DFT results

A vanadium dopant on an aluminum site in YAG (YAG) in Ia-3d, No. 230 (Wyckoff 16a site, 6-fold coordinated by O, mean neighbour distance 1.92 Å) was studied in DD-RSH-CAM (remark: less sure for a partly filled d or f shell; a charge may not be stable; the carriers may be the host's own; the host's gap may be too wide; this method missed its lab check), where its transition level above valence band (-1/-2) equals 7.91 eV and its transition level below conduction band (-1/-2) equals 0.17 eV.
The Zr_Ga-N_O associate in beta-gallium(III) oxide in C2/m, No. 12 (lowest formation energy configuration for each q) was studied in DD-r2SCAN (remark: the pair may not be bound; not checked against measurements), where its transition level above valence band (+2/+1) equals 1.78 eV, its pressure coefficient of the transition level's height above the valence band (+2/+1) equals -3 meV/GPa and its pressure coefficient of the transition level's depth below the conduction band (+2/+1) equals 48 meV/GPa.
Within r2SCAN with HSE06 band edges, Br on O's site in ferroelectric LiTaO3 in R3c (remark: the host's gap is unsure; this method missed its lab check) is found to have a transition level above valence band (+3/+1) of 1.37 eV and a transition level below conduction band (+3/+1) of 4.07 eV.
Experiment gives Ge (Fd-3m) a defect level below the conduction band of 0.3 eV (for Se, donor). The point defect Se_Ge in germanium (lowest formation energy configuration for each q) was studied in HSE06, where its transition level above valence band (+1/0) equals 0.49 eV, its pressure coefficient of the transition level's height above the valence band (+1/0) equals 24 meV/GPa and its pressure coefficient of the transition level's depth below the conduction band (+1/0) equals 27 meV/GPa.
Te-substitutional W in freestanding ML 2H-MoTe2 was studied in HSE06 (remark: the defect holds the carrier little better than the perfect sheet does; such values missed their lab check), where its transition level above valence band (-1/-2) equals 1.82 eV, its transition level below conduction band (-1/-2) equals -0.25 eV and its transition level relative to the vacuum level (-1/-2) equals -3.40 eV.
Within r2SCAN+rVV10 + SOC, Mo-substitutional Ca in freestanding ML 2H-MoS2 (remark: such values missed their lab check) is found to have a transition level above valence band (-1/-2) of 1.76 eV, a transition level below conduction band (-1/-2) of -0.03 eV and a transition level relative to the vacuum level (-1/-2) of -4.37 eV.
Within DD-r2SCAN, Mg on Al's site next to a vacancy of Al in wurtzite AlN in P63mc (net spin 3 μB at charge -1 and 2 μB at charge -2) (remark: the spin is unsure; the pair isn't bound at some charges) is found to have a transition level above valence band (-1/-2) of 2.82 eV and a transition level below conduction band (-1/-2) of 3.83 eV.
Within r2SCAN, Ga on Mg's site next to Sc on Mg's site in MgO in Fm-3m (in its lowest form at each charge) (remark: the pair may not be bound; not checked against measurements) is found to have a transition level above valence band (+2/0) of 4.33 eV, a pressure coefficient of the transition level's height above the valence band (+2/0) of 28 meV/GPa and a pressure coefficient of the transition level's depth below the conduction band (+2/0) of 33 meV/GPa.
Within r2SCAN+rVV10 on r2SCAN geometries, an extra Be atom in fluorosilicate glass (SiOF) with 7% F (mean over cells' lowest sites) (remark: not checked against measurements; the glass is a bond-switching model) is found to have a transition level above valence band (+2/0) of 2.88 eV.
Ti_W in free-standing monolayer Janus 2H-WSSe was studied in dielectric-dependent range-separated hybrid r2SCAN (remark: depends on the cell's size; such values missed their lab check), where its transition level above valence band (+1/0) equals 0.24 eV, its transition level below conduction band (+1/0) equals 2.52 eV and its transition level relative to the vacuum level (+1/0) equals -5.87 eV.
Within r2SCAN with HSE06 band edges, the point defect Cl_i in AlGa3P4 in P-43m, No. 215 (alloy with an ordered atomic arrangement) (remark: a lower state may be missing) is found to have a transition level above valence band (+1/-1) of 1.43 eV and a transition level below conduction band (+1/-1) of 0.85 eV.
Within HISS, C on O's site next to La on Hf's site in monoclinic HfO2 in P21/c (on the O site with 4 Hf neighbours at a mean 2.20 Å, net spin 0 μB at charge -1 and 1 μB at charge -2, in a metastable form at charge -1) (remark: a lower electronic state was found; this method missed its lab check) is found to have a transition level above valence band (-1/-2) of 3.23 eV and a transition level below conduction band (-1/-2) of 3.34 eV.
Within r2SCAN+rVV10 with HSE06 band edges, the point defect P_i in stibnite (antimony sulfide) (remark: a lower state may be missing; a charge may not be stable) is found to have a transition level above valence band (-1/-3) of 1.65 eV and a transition level below conduction band (-1/-3) of 0.18 eV.
The point defect Fe_Si in disilicon dinitride oxide in Cmc2_1, No. 36 (net spin moment: 4 μB for charge 0, 5 μB for charge -1) was studied in HSE06, where its transition level above valence band (0/-1) equals 1.09 eV and its transition level below conduction band (0/-1) equals 5.50 eV.
The point defect F_O in alpha-aluminum oxide in R-3c, No. 167 (net spin moment: 1 μB for charge 0, 0 μB for charge -1) was studied in DD-r2SCAN (remark: one charge is never the lowest (negative U); it has rearranged away from the named sites), where its transition level above valence band (0/-1) equals 8.31 eV and its transition level below conduction band (0/-1) equals 1.84 eV.
Within dielectric-dependent range-separated hybrid r2SCAN, Si replacing one Ge atom in isolated 1L puckered GeSe (remark: one charge is never the lowest in HSE06 (negative U); an unsure charge correction; such values missed their lab check) is found to have a transition level above valence band (-1/-2) of 1.95 eV, a transition level below conduction band (-1/-2) of 0.70 eV and a transition level relative to the vacuum level (-1/-2) of -3.56 eV.